formula & symmetry & case & method & result & expt. \\
\hline
N$_{4}$Zr$_{3}$ & #220 & - & DFT (PBEsol) & static dielectric constant 19 & N4Zr3 (amorphous): static permittivity = 36 (film, grown by atomic layer deposition) \\
Se$_{2}$Zr & #14 & - & DFT (r2SCAN) & lattice constant a 6.453 Å; lattice constant b 6.720 Å; lattice constant c 6.682 Å; density 5.788 g/cm³; mean distance to the nearest neighbour 2.671 Å; β of the conventional cell 99.27 ° & Se2Zr (hexagonal, P-3m1): density = 5.48 g/cm³ \\
Al$_{5}$Cu$_{3}$Zn$_{2}$ & #8 & - & DFT (LDA) & density of states within about 0.2 eV of the Fermi level 0.250 states/eV per atom & - \\
Sb4TeSe & P-3m1 & - & r2SCAN+D3(BJ) & volume 29 Å³ per atom & - \\
BeBrCl & #55 & -3% axial strain in the [001] direction & GW (G0W0 from PBE) & calculated band gap 8.2 eV & - \\
PtNi3Ge2Si2 & Pm & - & WC & density of states within about 0.2 eV of the Fermi level 0.335 states/eV per atom & - \\
K3NaCrCl6 & R-3m & at 4 GPa & hybrid DFT (HSE06) & largest spin moment on one atom 3.742 μB & - \\
AlAs$_{2}$Ga$_{2}$Sb & #8 & - & DFT (PBEsol) & electron effective mass 0.04 electron masses & - \\
Zr2O3S & Pmm2 & -2% biaxial strain in the (001) plane & PET-OMat-S (machine-learned potential) & energy relative to the unstrained cell 8.424 meV/atom; mean in-plane stress, positive in tension -3.963 GPa & - \\
ordered LiTa$_{0.5}$Nb$_{0.5}$O$_{3}$ & #146 & uniaxial ε_[0001] = +3%, ε$_{⊥}$ = 0 & HSE06@PBE & calculated band gap 5.4 eV & - \\
Ni2AlO4 & Fd-3m & - & PBE+U & magnetic moment 0.4 μB per atom & - \\
PtSe$_{6}$SnV & #156 & biaxial ε$_{∥}$ = -1%, (0001) plane & DFT (r2SCAN) & magnetic moment 0.1 μB per atom & - \\